First-principles data

DFT-r2SCAN run on TlPuO₄ in P2₁/c, No. 14 finished: highest magnetic moment on any atom = 0.98 Bohr magnetons, saturation magnetisation μ_0M_s = 0.00 T, energy gain of the FM state over the most stable alternative spin configuration = -7 meV per magnetic atom
DFT-r2SCAN run on Cu3Ni2VO6 in C2/m finished: highest magnetic moment on any atom = 1.54 Bohr magnetons, saturation magnetisation μ_0M_s = 0.36 T, magnitude of the spin polarization at the Fermi level = 100 %, energy gain of the FM state over the most stable alternative spin configuration = 4 meV per magnetic atom
DFT-r2SCAN run on La₃AlTiTe₇ in P6₃, No. 173 (remark: the magnetic order is undecided) finished: highest magnetic moment on any atom = 1.45 Bohr magnetons, saturation magnetisation μ_0M_s = 0.06 T, energy gain of the FM state over the most stable alternative spin configuration = 0.0 meV per magnetic atom
DFT-HSE06 run on Mn₃GeO₈ in C2/m, No. 12 finished: highest magnetic moment on any atom = 2.56 Bohr magnetons, saturation magnetisation μ_0M_s = 0.00 T, energy gain of the FM state over the most stable alternative spin configuration = -18 meV per magnetic atom
DFT-r2SCAN run on MnNi₄Ga₂Al in R3̄m, No. 166 finished: highest magnetic moment on any atom = 3.68 Bohr magnetons, saturation magnetisation μ_0M_s = 0.55 T, magnitude of the spin polarization at the Fermi level = 29 %, energy gain of the FM state over the most stable alternative spin configuration = 10 meV per magnetic atom
DFT-r2SCAN run on Cu2NiMnO4 in C2/c finished: highest magnetic moment on any atom = 2.55 Bohr magnetons, saturation magnetisation μ_0M_s = 0.00 T, energy gain of the FM state over the most stable alternative spin configuration = -24 meV per magnetic atom
DFT-r2SCAN run on LaCoN in P42/mmc finished: highest magnetic moment on any atom = 1.41 Bohr magnetons, saturation magnetisation μ_0M_s = 0.00 T, magnitude of the spin polarization at the Fermi level = 0.00 %, energy gain of the FM state over the most stable alternative spin configuration = -8 meV per magnetic atom
DFT-r2SCAN run on Sr₄MgPd in F4̄3m, No. 216 (remark: the magnetic order is undecided) finished: highest magnetic moment on any atom = 0.08 Bohr magnetons, saturation magnetisation μ_0M_s = 0.03 T, magnitude of the spin polarization at the Fermi level = 24 %
r2SCAN+U run on CoAl₂BO₆ in Pnma, No. 62 finished: highest magnetic moment on any atom = 2.91 Bohr magnetons, saturation magnetisation μ_0M_s = 0.00 T, energy gain of the FM state over the most stable alternative spin configuration = -28 meV per magnetic atom
DFT-r2SCAN run on D03 Fe₃Ni finished: highest magnetic moment on any atom = 3.05 Bohr magnetons, saturation magnetisation μ_0M_s = 2.36 T, magnitude of the spin polarization at the Fermi level = 60 %, energy gain of the FM state over the most stable alternative spin configuration = 200 meV per magnetic atom
DFT-r2SCAN run on ScTiCu₃ in I4mm, No. 107 finished: highest magnetic moment on any atom = 0.61 Bohr magnetons, saturation magnetisation μ_0M_s = 0.17 T, magnitude of the spin polarization at the Fermi level = 2 %, energy gain of the FM state over the most stable alternative spin configuration = 5 meV per magnetic atom
r2SCAN+U run on FeTiTaO6 in P42nm finished: highest magnetic moment on any atom = 4.02 Bohr magnetons, saturation magnetisation μ_0M_s = 0.00 T, energy gain of the FM state over the most stable alternative spin configuration = -7 meV per magnetic atom
r2SCAN+U+rVV10 run on NiO₂ in Pbcn, No. 60 finished: highest magnetic moment on any atom = 0.80 Bohr magnetons, saturation magnetisation μ_0M_s = 0.00 T, magnitude of the spin polarization at the Fermi level = 100 %, energy gain of the FM state over the most stable alternative spin configuration = 77.8 meV per magnetic atom
DFT-r2SCAN run on La3Y5Pd4 in P4/mmm finished: highest magnetic moment on any atom = 0.23 Bohr magnetons, saturation magnetisation μ_0M_s = 0.00 T, magnitude of the spin polarization at the Fermi level = 0.00 %, energy gain of the FM state over the most stable alternative spin configuration = -32 meV per magnetic atom
r2SCAN+U+rVV10 run on CuNi₃O₄ in P4₁22, No. 91 finished: highest magnetic moment on any atom = 1.66 Bohr magnetons, saturation magnetisation μ_0M_s = 0.00 T, energy gain of the FM state over the most stable alternative spin configuration = -103 meV per magnetic atom
DFT-r2SCAN run on NaTiO₂ in P6₃/mmc, No. 194 (remark: the magnetic order is undecided) finished: highest magnetic moment on any atom = 0.67 Bohr magnetons, saturation magnetisation μ_0M_s = 0.00 T, magnitude of the spin polarization at the Fermi level = 0.00 %, energy gain of the FM state over the most stable alternative spin configuration = -2 meV per magnetic atom